crystal  space group  case  functional  result
PdSe2 (palladium diselenide)  P21/c  oxygen atom occupying a selenium lattice site, in the growth that favours it most  r²SCAN+rVV10 with HSE06 band edges  formation energy with Fermi level at valence band top (charge 0) 1.06 eV; formation energy with Fermi level at valence band top (charge -1) 2.29 eV; formation energy with Fermi level at valence band top (charge -2) 3.57 eV
Bi4Au3La3(110) surface  I-43d  top layer a half-occupied layer of Bi, then LaAu  r²SCAN+rVV10  calculated gap at face 0.00 eV